DFT results

Compound, Case, Theory, Remark, (+2/0) charge transition level above the VBM of 4H-SiC [eV]
"a C dangling bond (backed by three Si, a C adatom over a second-layer C) with B in place of the C near the interface of SiO2 on the polar faces of 4H-SiC", "0.4 Å into the amorphous SiO2 from interface 1, the Si face, (0001), of 4H-SiC against SiO2", HISS, one site in one model; the same calculation in HSE06 missed its lab check, 0.43